First-principles data

Task: estimate the HSE06 hybrid DFT result for a N vacancy paired with Al-site Zn in AlN (charge +1, spin 1/2, about Cs symmetry, nucleus: Al with 3 N at 1.82 to 1.83 Å, 3.53 Å from the atom with the most spin) (remark: the isotropic part lacks core polarization).
Answer: a_iso(²⁷Al) -2.09 MHz and b(²⁷Al) = (A∥ − A_iso)/2 5.32 MHz

Task: estimate the DD-PBE0 on HSE06 geometries result for Al-site Si paired with Al-site Si in theta-Al₂O₃ (charge -1, spin 1/2, on the Al site with 4 O at a mean 1.77 Å and the Al site with 6 O at a mean 1.93 Å, about Cs symmetry, nucleus: Al with 6 O at 1.82 to 2.05 Å, 4.78 Å from the atom with the most spin) (remark: this charge is never the stable one; the isotropic part lacks core polarization).
Answer: a_iso(²⁷Al) 33.0 MHz and b(²⁷Al) = (A∥ − A_iso)/2 1.76 MHz